First-principles data

According to DFT-LDA, Nb2W4IrPt in Pm has a density of states N(E) averaged over approximately EF ± 0.4 eV of 0.992 states/eV per atom.
At the AM05 level, Li2SrTa2O7 in I4/mmm shows an enthalpy of formation of -2.9 eV/atom.